compound & case & theory & remark & result \\
\hline
a-SiO$_2$ with a surface OH coverage of 4.1 per nm² & MoO2Cl2 adsorbed on a full inhibitor layer of ethanol (bound by EtOH + OH* → C2H5O* + H2O; 3.4 per nm²), 10 Pa gas pressure, 1.45 nm² cell & transition-state theory on optB88-vdW//r2SCAN+rVV10 & not checked against measurements; one patch of a glass that a learned potential made; the slab has a lower form; with estimated vibrations & log₁₀ of the equilibrium fractional surface coverage of the undissociated molecule at 400 °C, reactions excluded -8.0 \\
Ru(0001) (clean surface) & butylphosphonic acid adsorbed, 10 Pa gas pressure, 1.01 nm² cell & transition-state theory on optB88-vdW//r2SCAN+rVV10 & not checked against measurements & log₁₀ of the equilibrium fractional surface coverage of the undissociated molecule at 250 °C, reactions excluded -0.2 \\